Computed values

Task: estimate the MS0 result for Mg3Zn2O5 in C2/m.
Answer: conduction-band effective mass 0.30 m_e

Q: What does DFT-r2SCAN give for rhombohedral HgIn$_{2}$Se$_{2}$ in R$\bar{3}$m, rhombohedral?
A: The conduction-band effective mass is 0.14 m_e.

Task: estimate the N12 result for Na2BaSrAs2 in P-4m2.
Answer: conduction-band effective mass 0.17 m_e

Task: estimate the DFT-PBEsol result for trigonal Ba$_{2}$S$_{3}$Sr in P$\bar{3}$m1, trigonal.
Answer: conduction-band effective mass 0.41 m_e

Q: What does r2SCAN-L give for monoclinic MgSe$_{3}$Te$_{2}$Zn$_{4}$ in Cm, monoclinic?
A: The conduction-band effective mass is 0.14 m_e.

Q: What does r2SCAN+D3(BJ)-ATM give for monoclinic BiKLaRbSe$_{4}$ in P2/m, monoclinic (remark: doubtful)?
A: The conduction-band effective mass is 0.37 m_e.

Task: estimate the DFT-PBEsol result for triclinic AgCdLiSe$_{3}$SiTe in P1, triclinic.
Answer: conduction-band effective mass 0.15 m_e

Task: estimate the MGGAC result for Hf2CN4 in P-3m1.
Answer: conduction-band effective mass 0.85 m_e

Task: estimate the rVV10 result for monoclinic As$_{4}$O$_{5}$ in P2$_{1}$/m, monoclinic.
Answer: conduction-band effective mass 0.59 m_e

Q: What does BLYP give for BaLuO6I in P312?
A: The conduction-band effective mass is 0.61 m_e.

Q: What does DFT-r2SCAN give for tetragonal CuMgP in P4/nmm, tetragonal?
A: The conduction-band effective mass is 0.47 m_e.

Task: estimate the r2SCAN+D3(BJ) result for monoclinic F$_{2}$O$_{6}$SeTeTl$_{2}$ in Pm, monoclinic.
Answer: conduction-band effective mass 0.62 m_e

Q: What does rVV10 give for monoclinic ClSTl$_{3}$ in C2/m, monoclinic?
A: The conduction-band effective mass is 0.39 m_e.

Task: estimate the DFT-PBEsol result for Be2CuScTe4 in I-42m.
Answer: conduction-band effective mass 0.75 m_e

Q: What does DFT-r2SCAN give for rhombohedral Cd$_{4}$PbS$_{4}$Se in R3m, rhombohedral?
A: The conduction-band effective mass is 0.22 m_e.

Task: estimate the DFT-PBEsol result for cubic Cl$_{6}$CsGeK in F$\bar{4}$3m, cubic.
Answer: conduction-band effective mass 0.54 m_e

Task: estimate the DFT-PBEsol result for orthorhombic HfO$_{8}$Si$_{2}$Sn in Cmmm, orthorhombic.
Answer: conduction-band effective mass 0.38 m_e

Q: What does DFT (LDA) give for hexagonal FLaTe in P$\bar{6}$m2, hexagonal?
A: The conduction-band effective mass is 0.17 m_e.

Q: What does DFT-PBEsol give for rhombohedral Ga$_{3}$InS$_{6}$ in R3, rhombohedral?
A: The conduction-band effective mass is 0.07 m_e.

Task: estimate the mTASK result for K2Be2PAs in P-6m2.
Answer: conduction-band effective mass 0.54 m_e

Q: What does rSCAN give for Ge3S5Te in P31m?
A: The conduction-band effective mass is 0.33 m_e.

Q: What does DFT-PBEsol give for rhombohedral C$_{2}$Cs$_{2}$MgO$_{6}$ in R$\bar{3}$m, rhombohedral (remark: doubtful: it relaxed to a cell whose proportions differ from the given one's by over 8%)?
A: The conduction-band effective mass is 0.80 m_e.

Task: estimate the rev-vdW-DF2 result for tetragonal AgSe$_{2}$Y in P$\bar{4}$2$_{1}$m, tetragonal.
Answer: conduction-band effective mass 0.30 m_e

Task: estimate the DFT-r2SCAN result for CuAl3N2S2 in P-4m2.
Answer: conduction-band effective mass 0.35 m_e

Q: What does DFT-PBEsol give for orthorhombic AgSe$_{3}$SrY in Cmcm, orthorhombic?
A: The conduction-band effective mass is 0.73 m_e.

Task: estimate the DFT-r2SCAN result for orthorhombic Br$_{2}$CdCl$_{2}$Li$_{2}$ in Cmmm, orthorhombic.
Answer: conduction-band effective mass 0.35 m_e

Task: estimate the SCAN+rVV10 result for Cd2MnS3 in P63mc (remark: not the ground state).
Answer: conduction-band effective mass 0.15 m_e

Task: estimate the DFT-r2SCAN result for triclinic CsF$_{6}$HHf in P1, triclinic.
Answer: conduction-band effective mass 0.63 m_e

Task: estimate the DFT-HSE06 result for MgCd3STe3 in P3m1.
Answer: conduction-band effective mass 0.14 m_e

Q: What does SOGGA give for monoclinic GeS$_{4}$Sn$_{3}$ in Pm, monoclinic?
A: The conduction-band effective mass is 0.28 m_e.

Q: What does DFT-PBEsol give for tetragonal Al$_{2}$Se$_{5}$ in I4/m, tetragonal?
A: The conduction-band effective mass is 0.56 m_e.

Task: estimate the DFT-HSE06 result for rhombohedral AlAs$_{4}$Ga$_{4}$Sb in R3m, rhombohedral.
Answer: conduction-band effective mass 0.07 m_e